Q: What does PBEsol give for CeScSi (No. 139)?
A: The formation energy from the elements is -0.51 eV atom⁻¹.

Task: estimate the HSE06 result for BiInSb$_2$Te$_6$ (No. 5) (C2-ordered, unlike-pair fraction 54%) (remark: doubtful: it includes the strain energy of another functional's geometry).
Answer: formation energy from the elements -0.07 eV atom⁻¹

Task: estimate the r²SCAN result for BaSrTl2I6 (R3).
Answer: formation energy from the elements -1.63 eV atom⁻¹

Task: estimate the HSE06 result for KOsAlH$_6$ (No. 149).
Answer: formation energy from the elements -0.30 eV atom⁻¹

Q: What does LDA give for Cd3SeTe2 (I-4m2)?
A: The formation energy from the elements is -0.29 eV atom⁻¹.

In experiments on Li2UO4 (α, Pnma), the formation enthalpy is -463.31 kcal/mol, or -2.8702 eV/atom (298 K, solution-reaction calorimetry).
Task: estimate the PBEsol result for Li$_2$UO$_4$ (No. 139).
Answer: formation energy from the elements -2.54 eV atom⁻¹

Q: What does r²SCAN give for TiAl2 (Cmmm) (remark: doubtful: it includes the strain energy of another functional's geometry)?
A: The formation energy from the elements is -0.48 eV atom⁻¹.

Task: estimate the HSE06+D3(BJ) result for C$_{18}$H$_{16}$O$_2$ (No. 14) (remark: doubtful: it includes the strain energy of another functional's geometry).
Answer: formation energy from the elements -0.12 eV atom⁻¹

Task: estimate the rVV10 result for PbFBr (No. 63) (input structure in space group P21/m).
Answer: formation energy from the elements -1.83 eV atom⁻¹

Q: What does LAK give for Hf3Si (Cmcm) (remark: doubtful: it includes the strain energy of another functional's geometry)?
A: The formation energy from the elements is -0.16 eV atom⁻¹.

Task: estimate the PBEsol result for La$_2$Co$_2$O$_5$ (No. 55) (remark: doubtful).
Answer: formation energy from the elements -2.32 eV atom⁻¹

Q: What does r²SCAN give for Al$_8$AsPS$_4$ (No. 38)?
A: The formation energy from the elements is -0.44 eV atom⁻¹.

Q: What does RPA@PBEsol give for NiRhTe (No. 216) (remark: doubtful: it includes the strain energy of another functional's geometry)?
A: The formation energy from the elements is 0.00 eV atom⁻¹.

Q: What does r²SCAN give for Lu3AlO6 (Cmc21)?
A: The formation energy from the elements is -3.75 eV atom⁻¹.

Task: estimate the vdW-DF result for Co$_2$LiSi (No. 225).
Answer: formation energy from the elements -0.33 eV atom⁻¹

In the lab, FeSi2 (Cmce) shows a formation enthalpy of -81.17 kJ/mol.
Q: What does PBEsol give for FeSi2 (Fm-3m)?
A: The formation energy from the elements is -0.38 eV atom⁻¹.